crystal, symmetry, case, theory, result
Zr2SSeTe2, P3m1, at 1 GPa, HSE06+D3(BJ), theoretical electronic band gap 0.00 eV
MgAuGa, F-43m, -, DFT-HSE06, lowest ω_opt(Γ) (< 0 if imaginary) 128.6 cm⁻¹
NiAs-type titanium monosulphide, -, -0.8% biaxial strain in the (10-10) plane, HISS, theoretical electronic band gap 0.00 eV
MgCd3S4, P3m1, +1.5% uniaxial strain along [0001], HSEsol, theoretical electronic band gap 2.41 eV
CsLiCd3O4, Cm, -, DFT-PBEsol, mean atomic volume 15.7 Å3/atom
BaSrCuO2Se, I4/mmm, -, DFT-r2SCAN, mean atomic volume 19.0 Å3/atom
KRhO2, R3m, -, DFT-PBEsol, static εr 9.9
ZnHfN2, I-42d, -, MVS, conduction-band effective mass 0.60 mₑ
RaAl2Br6, R3, -, PET-MAD-S 1.6+D3(BJ) (machine-learned potential), heat of formation -1.65 eV per atom
Ta2NbRu2Cu, P4mm, -, DFT-PBEsol, c33 260.7 GPa; c44 78.31 GPa; direction-averaged Drude plasma frequency 4.712 eV; in-plane Drude plasma frequency 5.505 eV; orientation-averaged ρλ product 10.38 10⁻¹⁶ Ω m²; ρλ perpendicular to the c-axis 7.574 10⁻¹⁶ Ω m²
CrGa2O4, P-3m1, -, DFT-PBEsol, net spin moment 0.50 μB per atom
NaBi2TaO6, R3, +3% biaxial strain in the (10-10) plane, DFT-r2SCAN, static εr 24.9